First-principles data

[ωB97M-V//ωB97X-D3(BJ)] gas-phase dissociation MgMeCl⁺ → MgCl⁺ + CH3 (remark: not checked against measurements): dissociation energy D_0 = 1.16 eV
[ωB97M-V//ωB97X-D3(BJ)] the gas-phase dissociation FeCp(CO)2⁺ → FeCp(CO) + CO⁺ (remark: not checked against measurements): dissociation energy D_0 = 8.56 eV
[ωB97M-V//ωB97X-D3(BJ)] the gas-phase dissociation HfCl4(OH2)⁻ → HfCl3(OH2) + Cl⁻ (remark: not checked against measurements): dissociation energy D_0 = 2.51 eV
[ωB97M-V//ωB97X-D3(BJ)] the gas-phase dissociation WF3Cl3⁺ → WF2Cl3⁺ + F (remark: not checked against measurements): dissociation energy D_0 = 1.96 eV
[ωB97M-V//ωB97X-D3(BJ)] dissociation of gas-phase YCl₃(NH₃)⁺ into YCl₂(NH₃)⁺ and Cl (remark: not checked against measurements): dissociation energy D_0 = 1.23 eV
[ωB97M-V//ωB97X-D3(BJ)] gas-phase dissociation SiMe2(NHSiMe3)⁻ → SiMe2⁻ + NHSiMe3 (remark: not checked against measurements): dissociation energy D_0 = 4.36 eV
[ωB97M-V//ωB97X-D3(BJ)] gas-phase dissociation BH2(NMe3)⁺ → BH2 + NMe3⁺ (remark: not checked against measurements): dissociation energy D_0 = 4.33 eV
[ωB97M-V//ωB97X-D3(BJ)] fragmentation [CrF]⁺ → [Cr]⁺ + F (gas phase) (remark: not checked against measurements): dissociation energy D_0 = 3.75 eV
[ωB97M-V//ωB97X-D3(BJ)] gas-phase dissociation InH3(PMe3)⁻ (in loosely held pieces) → InH2(PMe3)⁻ + H (remark: not checked against measurements; the ion is at best metastable; a dipole-bound anion wouldn't show in this basis): dissociation energy D_0 = 2.15 eV
[ωB97M-V//ωB97X-D3(BJ)] gas-phase dissociation ZrF4(SMe2)⁺ (in loosely held pieces) → ZrF4 + Me2S⁺ (remark: not checked against measurements): dissociation energy D_0 = 0.29 eV
[ωB97M-V//ωB97X-D3(BJ)] AsF₂⁻ + Br dissociation channel of isolated AsF₂Br⁻ (remark: not checked against measurements): dissociation energy D_0 = 3.05 eV
[ωB97M-V//ωB97X-D3(BJ)] reaction FeH(CO)⁺(g) → FeH⁺(g) + CO(g) (remark: not checked against measurements): dissociation energy D_0 = 1.09 eV